{"compound": "Ag₂In₂SSe₃", "space_group": "Pc", "method": "DFT-PBEsol", "energy of mixing from AgInS2 and AgInSe2 in the Pna21 structure [meV/atom]": 0.010}